crystal & symmetry & theory & lowest optical phonon frequency at Γ (imaginary shown as negative) [cm^-1] \\
\hline
In$_3$B$_5$As$_8$ & Pm & PET-MAD-S 1.6 (machine-learned potential) & 46.32 \\